Simulation summary

With r²SCAN+rVV10, we obtain for cubic SrTiO$_3$(110) deposited on orthorhombic InGaN$_2$(100) [wurtzite (11-20)] a work of separation of 1.58 J/m², a shortest distance across of 1.90 Å and an interface dipole of -1.16 eV.
Calculations on orthorhombic ScSi(010) on a tetragonal InGaAs$_2$(100) [zincblende (110)] substrate with r²SCAN+rVV10 with HSE06 band edges (remark: this method failed a lab check: a barrier's change between two metals on one substrate) yield an electron barrier of -0.04 eV and a hole barrier of 0.60 eV.